Computed values

Ag₁₆Cd₇Mn₂Sn₇Te₂₄S₆I₂ (Cm) was studied in r2SCAN meta-GGA, where its magnetic moment equals 0.00 μB/atom.

Within r2SCAN+rVV10, Hf6Ge7Se7 (P4/nmm) is found to have a magnetic moment of 0.00 μB/atom.

K2Ba5Pt4Zn4C12 (P-3m1) was studied in r2SCAN+rVV10, where its magnetic moment equals 0.00 μB/atom.

Tl₁₃Sb₅O₂ (P1̄) was studied in r2SCAN+rVV10, where its magnetic moment equals 0.00 μB/atom.

V₃GaC (Cmcm) was studied in r2SCAN meta-GGA, where its magnetic moment equals 0.00 μB/atom.

Within r2SCAN meta-GGA, Cs₂NiPd₂₉S₄ (P1) (remark: the magnetic order is undecided) is found to have a magnetic moment of 0.19 μB/atom.

Within r2SCAN meta-GGA, KCoO2 (P4/nmm) (remark: the magnetic order is undecided) is found to have a magnetic moment of 0.00 μB/atom.

Within r2SCANh, NaScSe₂ (R3̄m) is found to have a magnetic moment of 0.00 μB/atom.

Within r2SCAN meta-GGA, BaMn₃Co₈Sn₃Sb₂ (P4/mmm) is found to have a magnetic moment of 0.00 μB/atom.

NaSi₃BO₈ (P2₁) was studied in r2SCAN+rVV10, where its magnetic moment equals 0.00 μB/atom.

Within r2SCAN+rVV10, HgS3 (C2) is found to have a magnetic moment of 0.00 μB/atom.

Within HSE06 hybrid DFT, AlSbO₄ (I4₁md) is found to have a magnetic moment of 0.00 μB/atom.